compound	space group	method	result
triclinic NiV₂O₆	-	Boltzmann equation in r2SCAN+U	share of the lattice thermal conductivity that is tunnelling between modes at 300 K by the Boltzmann equation in r2SCAN+U 9.20 %; mean width of the phonons, as a share of their frequency, at 300 K by the Boltzmann equation in r2SCAN+U 1.66 %
rhombohedral Ba₃Mn₂O₈	R-3m	Boltzmann equation in r2SCAN+U	share of the lattice thermal conductivity that is tunnelling between modes at 300 K by the Boltzmann equation in r2SCAN+U 32.00 %; mean width of the phonons, as a share of their frequency, in r2SCAN+U at 300 K 7.2 %